r2SCAN meta-GGA run on N1 O1 Ti2 (P4/mmm) (remark: the magnetic order is undecided) finished: largest atom-resolved magnetic moment = 0.35 μB, magnetic polarization J = 0.00 T, absolute DOS spin polarization at EF = 0.00 %, FM stabilisation energy against the most favourable competing order = -3 meV per magnetic atom
HSE06 hybrid DFT run on In4 O11 Y4 (P1) finished: calculated VBM–CBM gap = 2.32 eV
r2SCAN meta-GGA run on Na2 O7 Te1 U1 (Ama2) finished: compression modulus = 85 GPa
Boltzmann equation in r2SCAN, with O's mass set to 32 run on actinium oxychloride (P4/nmm), temperature: 300, mass of: O, mass: 32.0 finished: r2SCAN Boltzmann-transport lattice thermal conductivity κ_lat at room temperature, averaged over x, y and z, with the mass of one element artificially changed = 4.60 W m⁻¹ K⁻¹, lattice thermal conductivity along the most conductive direction at room temperature (BTE, r2SCAN, atomic mass of one element changed) = 5.93 W m⁻¹ K⁻¹, minimum over directions of the lattice thermal conductivity κl at room temperature from r2SCAN Boltzmann transport with mass substitution on one element = 1.94 W m⁻¹ K⁻¹, ratio of maximum to minimum directional lattice thermal conductivity at room temperature from the Boltzmann transport equation with r2SCAN and an altered atomic mass for one element = 3.06, direction-averaged κL at room temperature without isotope scattering (r2SCAN phonon BTE, modified atomic mass for one element) = 4.63 W m⁻¹ K⁻¹, mean phonon Γ/ω at room temperature (r2SCAN BTE, atomic mass of one species altered) = 1.77 %
r2SCAN meta-GGA run on Hf2 Mg1 N3 (Pnma), (102) face finished: surface energy σ = 1.66 J m⁻²
r2SCAN+rVV10 run on L10 MnGa, (100) face finished: surface energy σ = 1.79 J m⁻²
Boltzmann equation in r2SCAN, with Mg's mass set to 65.4 run on magnesium tin nitride (Pna2_1), temperature: 300, mass of: Mg, mass: 65.4 finished: r2SCAN Boltzmann-transport lattice thermal conductivity κ_lat at room temperature, averaged over x, y and z, with the mass of one element artificially changed = 49.82 W m⁻¹ K⁻¹, lattice thermal conductivity along the most conductive direction at room temperature (BTE, r2SCAN, atomic mass of one element changed) = 54.61 W m⁻¹ K⁻¹, minimum over directions of the lattice thermal conductivity κl at room temperature from r2SCAN Boltzmann transport with mass substitution on one element = 45.90 W m⁻¹ K⁻¹, ratio of maximum to minimum directional lattice thermal conductivity at room temperature from the Boltzmann transport equation with r2SCAN and an altered atomic mass for one element = 1.19, direction-averaged κL at room temperature without isotope scattering (r2SCAN phonon BTE, modified atomic mass for one element) = 61.84 W m⁻¹ K⁻¹, mean phonon Γ/ω at room temperature (r2SCAN BTE, atomic mass of one species altered) = 0.37 %
r2SCAN meta-GGA run on Al1 Sb1 Te1 Zn1 (R3m) finished: mean atomic volume = 29.1 Å³/atom
strained cells' levels (r2SCAN, without spin-orbit coupling) run on Ag1 Cs2 Ta1 Te4 (Fddd) finished: DP constant for holes = 0.6 eV
r2SCAN meta-GGA run on La3Fe (Pnma) finished: compression modulus = 28 GPa
r2SCAN meta-GGA run on Nb5 O15 Sr4 (C2/m) finished: formation enthalpy = -3.12 eV atom⁻¹
r2SCAN+rVV10 run on 1T'-TaTe2 (C2/m) finished: compression modulus = 41 GPa